Calculated properties

- *SiCl2N(C(CH3)(NCH3))(CH3) → *SiClN(C(CH3)(NCH3))(CH3) + *Cl on CoSi2(110) (Co/Si-term.): harmonic transition-state theory on rev-vdW-DF2 (remark: this method missed its lab check on barriers) log10(k1/s⁻¹), forward step, T = 200 °C 9.7, log10(k1/s⁻¹), forward step, T = 300 °C 10.3, log10(k1/s⁻¹), forward step, T = 400 °C 10.7, log10 of the reverse reaction rate per site in s⁻¹ at unit coverages and 300 °C 9.9
- CH3CHCH* dissociating to CH3CCH* + H* on Al/Cu-terminated θ-CuAl2(101): harmonic transition-state theory on RPBE//rev-vdW-DF2 log10(k1/s⁻¹), forward step, T = 200 °C -0.2, log10(k1/s⁻¹), forward step, T = 300 °C 2.1, log10(k1/s⁻¹), forward step, T = 400 °C 3.7, log10 of the reverse reaction rate per site in s⁻¹ at unit coverages and 300 °C 4.0
- reaction Ni(EtCp)* + H* → Ni* + EtCpH* on Al-terminated Ni2Al3(10-11), EtCpH: 1-ethylcyclopentadiene: harmonic transition-state theory on r2SCAN+rVV10//rev-vdW-DF2 (remark: the same calculation in rev-vdW-DF2 missed its lab check on barriers; the surface itself rearranges; the saddle is only one stage's, and another may be higher; DFT didn't follow the whole path) base-10 logarithm of the per-site forward rate constant in s⁻¹ at 200 °C and unit coverages -20.8, base-10 logarithm of the per-site forward rate constant in s⁻¹ at 300 °C and unit coverages -15.1, base-10 logarithm of the per-site forward rate constant in s⁻¹ at 400 °C and unit coverages -11.1
- Ir(cyclo-C(CH2)CHCHCHCH)* → Ir* + cyclo-C(CH2)CHCHCHCH* on Ir(211): harmonic transition-state theory on optB88-vdW//rev-vdW-DF2 (remark: the same calculation in rev-vdW-DF2 missed its lab check on barriers; an adsorbate's ring lies on the surface, and has nearly left its metal) log10(k1/s⁻¹), forward step, T = 200 °C 2.2, log10(k1/s⁻¹), forward step, T = 300 °C 4.1, log10(k1/s⁻¹), forward step, T = 400 °C 5.5